Computed values

Task: estimate the HSE06 result for AuI2Br (space group I4/mcm, #140).
Answer: calculated energy gap 1.1 eV

Q: What does r2SCAN give for RbNa2O(OH) (space group I4mm)?
A: The density ρ is 3.22 g/cm^3 and the ΔE vs. competing phases is 26 meV atom⁻¹.

Task: estimate the r²SCAN+rVV10 result for BaPt (space group Cmcm, #63).
Answer: localized surface plasmon resonance quality factor −ε1/ε2 at 1064 nm 0.00, optical reflectivity at a wavelength of 1064 nm 44 %, visible light transmittance of a film 10 nm thick 33 % and reflectance difference between polarizations at 1064 nm 16 points

Task: estimate the r²SCAN+rVV10 result for Cs2K8U5O20 (space group I4/m, #87).
Answer: density ρ 5.46 g/cm^3, ΔE vs. competing phases 13 meV atom⁻¹ and crystal binding energy relative to isolated atoms 5.60 eV per atom

Task: estimate the phonons alone in r²SCAN, at 300 K result for LiOs2Be7Si2 (space group R3m, #160).
Answer: r2SCAN electron mean free path at room temperature 3.9 nm

Q: What does r2SCAN give for Li2MgSe2 (space group P-3m1)?
A: The electronic contribution to the dielectric constant is 4.82.

Task: estimate the r²SCAN+rVV10 result for PtZnSn (space group Pnma, #62).
Answer: volume 18 Å³ per atom

Q: What does r²SCAN+rVV10 give for YAcBr6 (space group P-6, #174)?
A: The volume is 31 Å³ per atom.